Simulation summary

Calculations on Lu2MnO6Ti (P21/c, No. 14) with Boltzmann equation in r2SCAN+U yield a relative contribution of phonon coherences to the lattice thermal conductivity at 300 K (BTE, r2SCAN+U) of 23.77 % and a mean fractional phonon linewidth ⟨Γ/ω⟩ at T = 300 K from r²SCAN+U of 4.7 %.
With Boltzmann equation in r2SCAN+U, we obtain for FLi2NiO2 (C2/m, No. 12) a relative contribution of phonon coherences to the lattice thermal conductivity at 300 K (BTE, r2SCAN+U) of 8.78 % and a mean phonon Γ/ω at 300 K (r2SCAN+U BTE) of 3.51 %.
Calculations on Y5Mo2O12 (C2) with Boltzmann equation in r2SCAN+U yield a relative contribution of phonon coherences to the lattice thermal conductivity at 300 K (BTE, r2SCAN+U) of 37.13 % and a mean phonon Γ/ω at 300 K (r2SCAN+U BTE) of 7.39 %.
With Boltzmann equation in r2SCAN+U, we obtain for Bi2Fe4O9 (Pbam, No. 55) a relative contribution of phonon coherences to the lattice thermal conductivity at 300 K (BTE, r2SCAN+U) of 12.23 % and a mean fractional phonon linewidth ⟨Γ/ω⟩ at T = 300 K from r²SCAN+U of 3.0 %.
With Boltzmann equation in r2SCAN+U+rVV10, we obtain for ScTe2 (Immm, No. 71) a relative contribution of phonon coherences to the lattice thermal conductivity at 300 K (BTE, r2SCAN+U) of 4.62 % and a mean phonon Γ/ω at 300 K (r2SCAN+U BTE) of 3.01 %.